Computed values

- bare Rh(111), surface Rh atom (bonded to 9 Rh, and to Cl and Si of the adsorbate; 0.1 Å above the adsorbate-free surface's top heavy atom) beside intact adsorbed SiCl2, coverage 1.01 per nm²: r²SCAN ΔSCF on r²SCAN+rVV10 geometries (remark: its lab check passed, but had no case like this; at best metastable, as a reacted form is lower) core-level Rh 3d5/2 binding energy (from the Fermi level, calibrated to one measured line) 306.93 eV, core-level Rh 3d5/2 binding-energy shift (relative to the substrate's own line) -0.28 eV, initial-state part of the Rh 3d5/2 shift (relative to the substrate's own line) -0.36 eV, final-state (screening) part of the Rh 3d5/2 shift (relative to the substrate's own line) 0.08 eV